| Crystal | Space group | System | Theory | Remark | Result |
|---|---|---|---|---|---|
| AlInGa₂As₃Sb | #38 | biaxially strained by +3% in the (001) plane | r2SCAN | - | energy relative to the unstrained cell 13.24 meV/atom; mean in-plane stress, positive in tension 2.645 GPa |
| Pb₅Se₄Te | #166 | - | HSE06 | - | calculated band gap 0.85 eV |
| Mg₄Cu₄Sn₃Sb | #215 | - | PET-OMAD-S (machine-learned potential) | - | volume 19.4 Å³/atom |
| Fe₂Pt | #65 | lattice parameters set to Fe₂Co values | r2SCAN | doubtful | lowest optical phonon at the zone centre (negative if imaginary) 72.34 cm⁻¹ |
| Sc₃InS₆ | #146 | - | MS1 | - | energy of formation -1.67 eV/atom |
| BaMg₂PtAu | #107 | - | PBEsol | - | bulk modulus 60 GPa |
| SnGeO₄ | #47 | - | r2SCAN | - | volume 10.8 Å³/atom |
| AlHfZn4 | P6/mmm | - | PET-OMAD-S (machine-learned potential) | - | energy of formation -0.18 eV/atom |